Simulation summary

Calculations on ordered Hg₀.₅Zn₀.₅Te in P4̄m2, #115 ((001) plane strained biaxially by +3%, remaining dimensions unchanged) with evGW@r²SCAN yield a calculated band gap of 0.73 eV.
With MS0, we obtain for NaCaBi in F-43m a calculated band gap of 1.23 eV.
With DD-PBE0, we obtain for Cs₂GeF₂Cl₄ in I4/mmm, #139 (under biaxial strain of +3% in the (001) plane) a calculated band gap of 7.03 eV.
Calculations on CuGa3As2Se2 in P-4m2 with hybrid DFT (HSE06) yield a calculated band gap of 1.01 eV.
Calculations on Ir2RhP3I5Cl in Cm with rVV10 yield a calculated band gap of 0.00 eV.
Calculations on YLuPSbO₈ in I4̄m2, #119 with DFT (r2SCAN) yield a calculated band gap of 3.57 eV.
With WC, we obtain for Cu₂AuSn₂ in P3m1, #156 a calculated band gap of 0.00 eV.
With hybrid DFT (HSE06), we obtain for rhombohedral LaAlO3 in R-3c (+2% uniaxial strain along [11-20], other dimensions held) a calculated band gap of 5.09 eV. Measurements on unstrained LaAlO3 (perovskite, R-3c) find a band gap of 5.6 eV.